1. a-InGaZnO₄ (cooling rate 270 K/ps), In atom (bonded to 5 O; 3.11 Å from the defect) at interstitial H (charge +1; as a hydroxyl; nearest metals Zn at 2.5 Å, In at 2.8 Å, In at 2.8 Å, Ga at 3.0 Å and In at 3.1 Å): r²SCAN (remark: such values missed their lab check, which had only other elements; a learned potential made the glass) ¹¹⁵In C_Q 173 MHz, asymmetry parameter η of the electric field gradient tensor 0.65